cubic diamond (C), germanium at a substitutional site by DFT-HSE06 => shortest Ge–C separation, defect charge 0 1.76 angstrom, displacement of Ge from the lattice site in charge state 0 0.00 angstrom
Cu [Fm-3m], Cl on Cu's site at the intrinsic stacking fault on (111) by RPBE on r²SCAN geometries (remark: not checked against measurements) => segregation energy at the site closest to the fault plane (negative = bound) -0.103 eV
gaseous Ir(Me-amd)⁻, doublet, rearranged, anion of: (N,N'-dimethylacetamidinato)iridium by ωB97X-D3(BJ) => smallest Ir–N separation 1.970 angstrom
SiO2 on Si(001) (model 2), Si atom (bonded to 1 F at 1.58 Å and 3 O at 1.60 to 1.62 Å; bonded to the added F; 2.5 Å into the amorphous SiO2 from the interface) at an O vacancy with added 2 F (charge 0; 0.4 Å into the amorphous SiO2 from the interface) in a stack by DFT-HSE06 (remark: one small model of the interface) => Si IAO charge (ground state) 1.89 e
SiH2Cl adsorbate on Ir(111) by r²SCAN+rVV10//rev-vdW-DF2 (remark: the same calculation in rev-vdW-DF2 missed its lab check) => formation energy w.r.t. SiH4(g) + HCl(g) + H2(g) -2.68 eV
reaction MoOF4(g) + 2 Al(CH3)3(g) → Mo(s) + 2 Al(CH3)F2(g) + CO(g) + 3 CH4(g) by ωB97M(2) with measured sublimation enthalpies (remark: the same calculation in ωB97M-V missed its lab check) => heat of reaction at 298 K (ΔH) -5.51 eV
Si, niobium interstitial defect, total magnetization (μB): 3 for q = +2, 2 for q = +1 by DFT-r2SCAN (remark: such values missed their lab check) => E_rel (q = +2, from the q = +1 geometry) 0.06 eV, Huang–Rhys factor in charge state +2, starting from the geometry of charge state +1 2.3, 1D effective phonon energy ħΩ, charge +2, +2/+1 CCD 28 meV, E_rel (q = +1, from the q = +2 geometry) 0.06 eV, Huang–Rhys factor in charge state +1, starting from the geometry of charge state +2 2.3, 1D effective phonon energy ħΩ, charge +1, +2/+1 CCD 29 meV
CrB-type VB by RPBE + Boltzmann transport (remark: the same calculation in r2SCAN missed its lab check) => a-axis phonon-limited resistivity at 295 K 13.8 uOhm cm, b-axis phonon-limited resistivity at 295 K 9.04 uOhm cm, electron-phonon resistivity at 295 K along [001] 9.20 uOhm cm, orientationally averaged phonon-limited resistivity at 295 K 10.3 uOhm cm
fluorinated w-ZnO(10-10) (11.9 F/nm²), reaction Zn(C2H5)* + F* + Zn(C2H5)2(g) → Zn(C2H5)2* + ZnF(C2H5)(g) at a top Zn atom (originally bonded to 4 F and 1 O), periodic surface cell, 1.34 nm² in area by HSE06-D3(BJ)//r²SCAN+rVV10 (remark: not checked against measurements; a state may be metastable; the surface is metastable, as it has a lower form) => reaction energy of ligand uptake 0.37 eV
oxidative attack by peroxyacetic acid on the Si–H bond of Si(OH)F2-H in aqueous medium, microsolvated by 3 additional H2O, c(etchant) = 1 mol/L, oxidation in multiple steps by ωB97M-V/C-PCM//B3LYP-D4 (remark: this method missed its lab check) => ΔG of the product complex vs. separated reactants (25 °C) -428.9 kJ mol⁻¹
NH2 adsorbed on the clean TiN(100) surface, molecularly adsorbed at 0.86 per nm² by vdW-DF2 => shortest adsorbate–surface N–Ti distance 1.97 angstrom
amorphous Si3N4 with 4.3 NH2 and 4.3 NH per nm², reaction N-H* + AlMe2(OiPr) → N-AlMe2* + iPrOH (AlMe2(OiPr) = isopropoxodimethylaluminium), 1.16 nm² cell, gas at 10 Pa by transition-state theory on ωB97M-V//r²SCAN+rVV10 (remark: r2SCAN+rVV10 missed its lab check on sticking probabilities; a lower path may exist; its edge-sharing tetrahedra may be unusually reactive; one patch of a glass that a learned potential made; the slab has a lower form) => Arrhenius activation energy Ea with the adsorbed state as initial state, T = 250 °C 0.70 eV, log10 of the surface reaction rate constant relative to the adsorbed state, k in s⁻¹, T = 250 °C 5.7, log kb (base 10, backward reaction, s⁻¹) at 250 °C 9.4, log10 of the reactive sticking probability at 250 °C 0.0
pair of neutral As and In atoms in vacuum, lowest of the calculated electronic states by scalar-relativistic r²SCAN => highest occupied orbital eigenvalue εH at 2.2 Å -5.11 eV, highest occupied orbital eigenvalue εH at 2.4 Å -4.81 eV
gas-phase dissociative ionization e⁻ + ZnMe(OAc) → Zn(OAc) + CH3⁺ + 2 e⁻ by r²SCAN-D4//ωB97X-D3(BJ) (remark: not checked against measurements) => thermochemical threshold at 0 K 13.07 eV
gaseous HfCl3(OPh), name: trichloro(phenoxo)hafnium by ωB97M-V without VV10//ωB97X-D3(BJ) (remark: not checked against measurements) => isotropic static electronic polarizability 23.4 Å^3
O vacancy in a stack of orthorhombic Hf0.5Zr0.5O2 between TiN(111) electrodes, 1.1 Å from the terminating plane of the electrode at interface 1, local bonding 3 Ti + 1 Zr, density per area 6.3×10¹³ cm⁻² by DFT-PBEsol (remark: one site in one model) => defect-to-electrode electron transfer (Bader charge analysis) 0.81
gas-phase reaction RuO4 + SiH(OSiH3)3 → RuO2(OSi(OSiH3)3)(OH), second reactant: a molecular model of a hydride; surface modeled: silica by ωB97X-D3(BJ) => molar activation entropy from infinitely separated reactants along the singlet reaction path at 1 bar and 298 K -152.6 J/(mol K), ZPE(TS) − ΣZPE(isolated reactants) for the singlet path -3.0 kJ mol⁻¹
HfCl4 adsorbed on F-bearing α-quartz SiO2(0001) (9.7 F per nm²), molecularly adsorbed at 0.70 per nm² by RPA+rSE@PBEsol//r²SCAN+rVV10 (remark: not checked against measurements) => adsorption energy, defined as E(adsorbate/surface) − E(surface) − E(free adsorbate) -0.42 eV
Au [Fm-3m], substitutional Ni on the Au site at the maximum of the generalized stacking fault energy (GSFE) curve for 1/6[11-2] slip on the (111) plane by PBEsol on r²SCAN geometries (remark: not checked against measurements) => segregation energy at the site closest to the fault plane (negative = bound) 0.094 eV, minimum segregation energy among sites near the fault, negative if attractive 0.006 eV
amorphous phase of InGaZnO4 (270 K/ps quench), O atom (neighbours Zn at 1.87 Å (which has 4 O), Zn at 1.94 Å (4 O), In at 2.03 Å (5 O)), non-defective cell, melt-quench realization 3 by HSE06 ΔSCF on r²SCAN geometries (remark: not checked against measurements; a learned potential made the glass) => O 1s chemical shift in binding energy, referenced to the average of all O sites in the defect-free film -1.15 eV
rutile MgF2 [P42/mnm], S on F's site by r²SCAN with HSE06 band edges (remark: an unsure finite-size correction; the host's gap may be too narrow; this method missed its lab check) => (+2/+3) level relative to the valence band maximum 2.41 eV, (+2/+3) level's depth below the conduction band minimum 7.06 eV
MoCl5 adsorbed on bare anatase TiO2(101), coverage 0.86 per nm², intact by r²SCAN+rVV10 => surface deformation energy 2.65 eV, adsorbate deformation energy 2.01 eV, interaction energy of the strained adsorbate and surface in the distortion/interaction analysis -6.76 eV, E_ads,nl (nonlocal dispersion part of the adsorption energy) -0.63 eV, ZPE change on adsorption 0.03 eV, ω_max of the adsorbate (harmonic) 410 cm^-1
pair of neutral Cu and Rh atoms in vacuum, lowest state found, E(AB) − E(A) − E(B) by scalar-relativistic r²SCAN (remark: not checked against measurements) => pair potential V(r) at r = 0.3 Å 8265.8 eV, pair potential V(r) at r = 0.35 Å 5551.8 eV, pair potential V(r) at r = 0.4 Å 3844.0 eV, pair potential V(r) at r = 0.45 Å 2754.8 eV, pair potential V(r) at r = 0.5 Å 2019.6 eV, pair potential V(r) at r = 0.6 Å 1052.5 eV
amorphous InZnO_x (In/Zn = 2/1), 96 O atoms, non-defective cell, melt-quench realization 2 by HSE06 on r²SCAN geometries (remark: such values missed their lab check; a learned potential made the glass) => mean absolute ¹⁷O quadrupolar coupling constant C_Q over all sites 2.79 MHz, average absolute ¹⁷O NQCC (C_Q) across the 20 sites bonded to 3 metal cations 4.41 MHz, average absolute ¹⁷O NQCC (C_Q) across the 75 sites bonded to 4 metal cations 2.35 MHz
gas-phase reaction [In(iBu)3]2 → 2 In(iBu)3 by ωB97M(2)//PBE0-D3(BJ) (remark: the dimer is a loose pair) => dissociation enthalpy at 298 K 49.7 kJ mol⁻¹
bare α-Al2O3 (0001) substrate, surface Al atom (bonded to 5 O; 0.7 Å below the adsorbate-free surface's top heavy atom) beside reacted SiF2 (split into Si (on O) and 2 × F (on Al)), surface coverage 0.73 nm⁻² by HSE06 ΔSCF on r²SCAN+rVV10 geometries (remark: its lab check passed, but had no case like this; its calibration, in a metal, may not carry over; other products may be lower) => Al 2p3/2 XPS binding energy referred to the vacuum level of the surface before adsorption and calibrated to a single measured peak 78.68 eV
clean AlN(10-10) slab, C atom (in C3H9Si; bonded to 3 H and Si, and to Al of the surface) of reacted SiMe4 (split into C3H9Si (on Al and N) and CH3 (on Al)), surface coverage 1.08 nm⁻² by PBEsol ΔSCF on r²SCAN+rVV10 geometries (remark: not checked against measurements; other products may be lower) => core-level C 1s binding-energy shift (relative to C bonded to 3 H and Si in gaseous SiMe4) 0.04 eV
unimolecular decomposition SiH2Br2⁻ → H⁻ + SiHBr2 in vacuum by ωB97M-V//ωB97X-D3(BJ) (remark: not checked against measurements) => D(0 K) 3.71 eV
CaSi2 [R-3m], silicon self-interstitial by PBEsol + dilute-defect thermodynamics (remark: not checked against measurements) => effective E_f of the defect in stoichiometric material at low T 1.73 eV
Pt5Bi8I3 [C2/m], crystal structure from r²SCAN, cell edges b, c, a in order of increasing length by PBEsol + Boltzmann transport with a constant relaxation time (remark: the same calculation in r2SCAN missed its lab check on Hall coefficients for a constant mean free path; without dispersion, so weakly bound layers or chains may lie too far apart; so anisotropic that a polycrystal's value can lie far from the mean) => orientationally averaged weak-field ordinary Hall coefficient at 295 K 9.19 ×10⁻¹⁰ m³/C
BaRh3Pb6 [Cmcm], r²SCAN geometry, c < a < b setting by r²SCAN + SOC => (ρ₀λ)_a, constant mean free path 42.0 ×10⁻¹⁶ Ω m², ρ₀λ product along b (constant mean free path approximation) 123 ×10⁻¹⁶ Ω m², product of bulk resistivity and electron mean free path for current along c, with constant mean free path 14.4 ×10⁻¹⁶ Ω m², ρλ (constant λ, from direction-averaged σ) 29.6 ×10⁻¹⁶ Ω m²
self-trapped holes (a peroxide at charge +2) in amorphous In-Ga oxide (In:Ga = 1:1), charge +2, as a peroxide ion, with O bonded to In at 2.23 Å, In at 2.24 Å, and O bonded to In at 2.26 Å, In at 2.40 Å by DFT-r2SCAN (remark: a learned potential made the glass) => length of the O-O bond 1.491 angstrom, highest harmonic wavenumber of the defect with the host atoms frozen 846 cm^-1, average Bader charge of those O atoms -0.70 e